DFT results

Task: estimate the r2SCAN result for Zr5VN6 [P-3m1] (remark: not the ground state; doubtful).
Answer: volume 11.5 Å^3/atom

Task: estimate the PBEsol result for Ti3Mn [Immm] (at 1.5 gigapascals).
Answer: volume 14.5 Å^3/atom